We ran r²SCAN+D3(BJ) on Pd2Ga3 (P-3m1) and found that its density of states N(E) averaged over approximately E_F ± 0.2 eV is 0.258 states/eV per atom.